Calculated properties

| compound | functional | r(Rh–H) within the adsorbate [Å] |
|---|---|---|
| RhH(CO)2* on Al/Rh-terminated RhAl(110) | rev-vdW-DF2 | 1.81 |